First-principles data

Within r2SCAN+rVV10, L10 NbIr(100) on β-ZrMo2O8(001) (remark: this method failed a lab check: work of separation) is found to have a work of separation of 2.89 J/m².
Within r2SCAN+rVV10 with HSE06 band edges, cubic CdSe(110) with a monoclinic Al2O3(100) overlayer is found to have a valence offset (film less substrate) of -1.80 eV and a conduction offset (film less substrate) of 3.44 eV.